DFT results

Compound	Symmetry	System	Method	Work function [eV]
Bi2Ag2Ca	Cmcm	(010) surface	r²SCAN+rVV10	4.19